With HSE06, we obtain for the (Ga_Hf + H_i) complex in HZO [Pc] (ordered alloy) (remark: the host may rearrange around Ga_Hf(+1)) an E_bind for Fermi level at the host's own trapped hole's level (positive means attraction) of 0.08 eV.

With HSE06, we obtain for interstitial H in Li2TaNbO6 [R3] a luminescence band width at 300 K for capture of a hole by the defect with charge 0 of 0.73 eV.

With DD-RSH-CAM, we obtain for a N_O center in In2 Mo1 O10 Te2 [P2_1/c] (Wyckoff position 4e at (0.08, 0.05, 0.33)) a transition level ε(-/0) measured from the VBM of 2.17 eV and a transition level ε(-/0) measured down from the CBM of 2.62 eV.

Calculations on a Zr_La center in Al1 Be1 La3 S7 [P6_3] (growth conditions giving the lowest defect formation energy) with r2SCAN with HSE06 band edges yield a formation energy ΔEf with the Fermi level at the center of the bandgap of 0.87 eV.

Calculations on the (Hf_In + Zr_In) complex in bixbyite indium oxide [Ia-3] with HSE06 (remark: shallow levels aren't counted) yield a charge state stable across the entire band gap of 2 e.

Calculations on the (10-10) 6H-zinc sulfide surface (terminated by a half layer of ZnS over ZnS, from the bulk band edges) with r2SCAN yield a VBM depth below vacuum of 6.38 eV. Measurements on ZnS (phase not stated) find an ionisation energy of 7.5 eV.

Calculations on Br on Se's site in Cu3POSe3 [Cm] (site 4b at 0.03 0.26 0.84, in the growth that favours it most) with r2SCAN with HSE06 band edges yield a formation energy ΔEf with the Fermi level at the center of the bandgap of 1.01 eV.

With r2SCAN with HSE06 band edges, we obtain for a Va_Na center in Na2 O9 P2 U1 [Pna2_1] (4a site at x = 0.03, y = 0.02, z = 0, growth conditions giving the lowest defect formation energy) (remark: further charges may be stable) a formation energy ΔEf with the Fermi level at the center of the bandgap of 0.63 eV.

Calculations on the (Sr_Zr + Sr_Zr) complex in monoclinic zirconia [P2_1/c] with HSE06 yield a net spin magnetic moment ms at defect charge -4 of 0 μ_B.

With r2SCAN+rVV10, we obtain for the (001) Al1 In3 Sb4 surface [I-42m] (terminated by a half layer of In over 2 Sb) a direction-averaged surface stress (tensile positive) of 0.5 N/m.

Calculations on the (010) C2 Co1 Nd1 surface [Cc] (terminated by C over NdCoC) with r2SCAN yield an electron work function of 3.21 eV.

Calculations on a F_O center in vanadium pentoxide [Cmcm] (8f site at (0, 0.04, 0.12)) with r2SCAN+rVV10 with HSE06 band edges yield an unpaired-spin count for q = +1 of 0.00 and an unpaired-spin count for q = 0 of 1.

With r2SCAN, we obtain for the (F_O + N_O) complex in rock-salt magnesium oxide (remark: F_O–N_O(+4) may not be converged) an E_bind for F_O• + N_O••• → (F_O-N_O)•••• (positive means attraction) of -0.82 eV.

Calculations on the (0001) surface of EuZnSi [P63/mmc] (ending in Eu over ZnSi) with r2SCAN yield an electron work function of 2.82 eV.

Calculations on a Va_N center in cadmium germanium nitride [I-42d] with r2SCAN with HSE06 band edges yield a transition level ε(2+/3+) measured from the VBM of 0.50 eV, a transition level ε(2+/3+) measured down from the CBM of 1.52 eV, a transition level ε(+/2+) measured from the VBM of 0.51 eV, a transition level ε(+/2+) measured down from the CBM of 1.51 eV, a transition level ε(0/+) measured from the VBM of 2.01 eV and a transition level ε(0/+) measured down from the CBM of 0.02 eV.

Calculations on electron self-trapping in Hf1 O4 Sn1 [Cmmm] with r2SCAN (remark: no self-trapped carrier was found) yield a trapping energy of 0.00 eV.

Calculations on matsubaraite (Sr4Ti5Si4O22) [C2/m] with r2SCAN yield a distance to the convex hull of 0.0 meV/atom, a cohesive energy of 6.51 eV atom⁻¹ and a density of 4.11 g/cm3.

With r2SCAN, we obtain for the (001) surface of Gd2GeO5 [P21/c] (ending in O (out of GdO) over Gd, Ge, half a plane of O, O, O, Gd (out of GdO), GdO, O, O, Gd, Ge, 4 O, Ge, Gd, O, O, GdO and GdO) a μ_loc (topmost Gd atoms) of 6.79 μ_B.

Calculations on the (011) O5 Ta1 V1 surface [Pnma] (terminated by O over a half layer of O and V) with r2SCAN yield an E − E_VBM of occupied surface states of 0.85 eV and a direction-averaged surface stress (tensile positive) of 0.9 N/m.

Calculations on a configurationally random alloy of Mn0.25Sc0.75Pd [Pm-3m] with r2SCAN yield a ΔHf of -0.80 eV atom⁻¹.

Calculations on the (001) surface of Eu2In [Pnma] (ending in Eu over In) with r2SCAN yield a direction-averaged surface stress (tensile positive) of 0.5 N/m.

Calculations on a N_S center in Ac1 F1 S1 [P4/nmm] with r2SCAN with HSE06 band edges (remark: further charges may be stable) yield a luminescence band width at 300 K for capture of a hole by the defect with charge -1 of 0.54 eV.

Calculations on the (001) Ca1 Pd4 Sb3 Sr2 surface [P-4m2] (terminated by Pd over Sr) with r2SCAN yield an electron work function of 3.74 eV.

Calculations on the (100) K2Ni(H2P2O7)2·2H2O surface [P-1] (terminated by H (out of HO) over O (out of HO) and K) with r2SCAN+U yield a surface energy γ of 0.20 J m-2.